{"formula": "trigonal ordered Si0.5Ge0.5", "sg": "P3m1", "case": "external pressure of 6 GPa", "xc": "PBEsol", "lowest zone-center optical phonon frequency (negative if imaginary) [cm^-1]": 54.48}
{"formula": "AuCrO2", "sg": "R-3m", "case": "on the lattice of AuNiO2", "xc": "r²SCAN", "average nearest-neighbor distance ⟨dNN⟩ [angstrom]": 1.983, "avg. NN distance at the Cr site (6 neighbors) [angstrom]": 1.963}
{"formula": "orthorhombic Mo", "sg": "Ibam", "xc": "r²SCAN", "average DOS within approximately ±0.2 eV of the Fermi level [states/eV per atom]": 1.022}
{"formula": "hexagonal ZrHfCTe", "sg": "P63mc", "xc": "PBEsol", "lowest zone-center optical phonon frequency (negative if imaginary) [cm^-1]": 75.40, "basal-plane ρe-ph at 300 K [μΩ-cm]": 12.91, "ρc (phonon-limited, 300 K) [μΩ-cm]": 17.63, "λ": 0.159, "300 K electron mean free path [nm]": 19.53}
{"formula": "Zn4S2SeTe", "sg": "P4mm", "xc": "PET-MAD-S 1.6 (machine-learned potential)", "remark": "without LO-TO splitting", "ω_max(Γ) [cm^-1]": 339}
{"formula": "monoclinic MnHgSSe", "sg": "Cm", "xc": "PET-OMat-S (machine-learned potential)", "remark": "not the ground state", "G_VRH [GPa]": 13.66, "E_Hill [GPa]": 37.55, "maximum zone-centre phonon frequency ω_max of the modelled cell [cm^-1]": 262.7, "Poisson's ratio (Hill)": 0.374, "polycrystalline longitudinal sound velocity [km/s]": 3.418, "polycrystalline shear wave velocity [km/s]": 1.531}
{"formula": "monoclinic Sn2CdBaTe4", "sg": "P2/m", "xc": "WC", "remark": "doubtful: it includes the strain energy of another functional's geometry", "ΔEf [eV/atom]": -0.56}
{"formula": "L12 Pt3V", "case": "uniaxial strain ε = +1% along [111]", "xc": "HSE06", "remark": "without LO-TO splitting", "ω_max(Γ) [cm^-1]": 203}